First-principles data

crystal  space group  method  remark  energy of formation [eV/atom]
SrAuSF  P4/nmm  BEEF-vdW  -  -1.99
ordered InP0.8Sb0.2  I-4  DFT-LDA  doubtful: it includes the strain energy of another functional's geometry  -0.17
HgIn4Sb4Se  R3m  HSE06 hybrid DFT  -  -0.25
RbCuAg2TeSe  Cm  r2SCAN meta-GGA  -  -0.45
MoNi3  P6_3/mmc  DFT-LDA  doubtful: it includes the strain energy of another functional's geometry  -0.06
Li2AlRhO4  P2/m  RPA@r2SCAN  -  -2.22
KSbTe2  R3m  DFT (PBEsol)  -  -0.50
Hg3Se2Te  C222  PET-OMAD-S+D3(BJ) (machine-learned potential)  -  -0.09
InCuSb  F-43m  HSE06 hybrid DFT  -  -0.01
ordered InP0.4As0.6  I-4m2  MACE-MPA-0 (machine-learned potential)  -  -0.24
ordered MgAuAl0.25Ga0.75  P-43m  PET-OMAD-S (machine-learned potential)  -  -0.40
TaZnGaAl  I-4m2  r2SCAN meta-GGA  -  -0.17
Na3H2F  P-3m1  RPA@r2SCAN  -  -1.20
CaAl4As4Se  R3m  DFT-LDA  -  -0.66
ZrTa3Nb4  P4/mmm  HSE06 hybrid DFT  -  0.06
ordered CdSn0.5Si0.5As2  I-4  WC  doubtful: it includes the strain energy of another functional's geometry  -0.09